Na2Ga2GeO6 in C2/m, Sm on Na's site / r2SCAN with HSE06 band edges (remark: further charges may be stable) / number of unpaired spins in the +2 charge state (4f electrons not counted): 0.00 / number of unpaired spins in the +1 charge state (4f electrons not counted): 1
MgZn7Se8 in F-43m, Se vacancy, site 16e at 0.63 0.63 0.63, in the growth that favours it most / r2SCAN with HSE06 band edges (remark: further charges may be stable) / E_f(q = +2, EF = E_VBM): -0.76 eV / E_f(q = +1, EF = E_VBM): 1.21 eV / E_f(q = 0, EF = E_VBM): 2.33 eV